Simulation summary

CaAuIn2 in Cmcm / PBEsol (remark: doubtful) / density of states within about 0.2 eV of the Fermi level: 0.330 states/eV per atom
VPt4 in I4/m, (101) surface, 9.8 Å film / WC / density of states within about 0.2 eV of the Fermi level: 1.092 states/eV per atom
Nb4VMn5 in P4/mmm, (101) surface, 8.8 Å film / AM05 / density of states within about 0.2 eV of the Fermi level: 0.953 states/eV per atom
Pt4Zn3Ga in I4/mmm, No. 139, (100)-oriented surface, t_film = 10.0 Å / BEEF-vdW / density of states within about 0.2 eV of the Fermi level: 0.387 states/eV per atom
Ti2VSe6 in C2/m, sheet, 2 layers / rVV10 / density of states within about 0.2 eV of the Fermi level: 0.517 states/eV per atom / spin polarisation near the Fermi level: 64.38 % / largest spin moment on one atom: 1.117 μB
TiNbCAs in P-3m1, No. 164, (11-20)-oriented surface, t_film = 4.9 Å / r2SCAN+D3(BJ)-ATM / density of states within about 0.2 eV of the Fermi level: 0.502 states/eV per atom
FeCo5Ni2 in I4/mmm, No. 139, (100)-oriented surface, t_film = 3.5 Å / r²SCAN / density of states within about 0.2 eV of the Fermi level: 0.829 states/eV per atom / largest spin moment on one atom: 3.218 μB
CrFe2Rh in I4/mmm, No. 139 / OFR2 (remark: doubtful) / density of states within about 0.2 eV of the Fermi level: 1.009 states/eV per atom / mean Fermi velocity: 3.047 10⁵ m/s / spin polarisation near the Fermi level: -28.57 % / largest spin moment on one atom: 2.440 μB